Computed values

[r2SCAN] Mg6Cu16Si7-type Nb6Ni16Ge7: formation energy = -0.38 eV per atom
[r²SCAN+U] tetragonal CuMoF4 (I41md): formation energy = -2.18 eV per atom